Calculated properties

Calculations on an Au-for-Mg substitution (Au(Mg)) in orthorhombic MgSeO₄ in Pnma, no. 62 (substituted fraction x = 1/8) with MACE-MPA-0 (machine-learned potential) yield a substitution energy of 6.88 eV.
Calculations on a neutral missing Ag atom (V(Ag)) in monoclinic AgHS in C2/m, no. 12 (supercell of 24 atoms) with HSE06 hybrid DFT yield a calculated widest gap near the Fermi level of 1.826 eV and a calculated gap between filled and empty levels of 0.000 eV.
With r²SCAN+SOC, we obtain for a neutral P-on-N antisite (site 2 of 2) in In6N2PAs3 in P1 (24-atom cell, from the pure elements) (remark: doubtful: it includes the strain energy of another functional's geometry) a formation energy of -1.35 eV.
Calculations on the (110) surface of MgHfPt2Sb2 in I-42d (4.5 Å film) with HSE06 hybrid DFT yield an ionization energy of 4.23 eV.
Calculations on a neutral missing Ti atom (V(Ti)) in hexagonal Al₃RuTi₂ in P6₃/mmc, no. 194 (supercell of 36 atoms) with DFT-LDA yield a density of states within about 0.4 eV of the Fermi level of 0.914 states/eV per atom.
Calculations on orthorhombic CaBa₂S₃ in Immm, no. 71 with GGA-PBEsol yield a static dielectric constant of 19.5.
With GGA-PBEsol, we obtain for a neutral missing Se atom (V(Se)) (next to 3 Sn) in a sheet of Sn₂TaSe₆ (supercell of 27 atoms) a density of states within about 0.4 eV of the Fermi level of 0.254 states/eV per atom.
With GGA-PBEsol, we obtain for a (001) film of Ta3Mo (about 11 Å thick ({332} on the underlying cubic axes), with Hf for the outermost Ta) a work function of 3.55 eV.
Calculations on Lu2ZrO5 in Cmcm with r2SCAN meta-GGA yield a formation energy of -3.80 eV per atom.
With HSE12s, we obtain for tetragonal NiRuSrSi₂ in I4̄m2, no. 119 a density of states within about 0.4 eV of the Fermi level of 0.263 states/eV per atom.
Calculations on the (110) surface of MnFe2Ge in Fm-3m (7.9 Å film) with GGA-PBEsol (remark: doubtful) yield a work function of 4.73 eV.
With GGA-PBEsol, we obtain for an Ir-for-Pt substitution (Ir(Pt)) in cubic PtFe₂ in Fd3̄m, no. 227 (substituted fraction x = 1/8) (remark: doubtful) a net spin moment of the cell of 39.48 μB.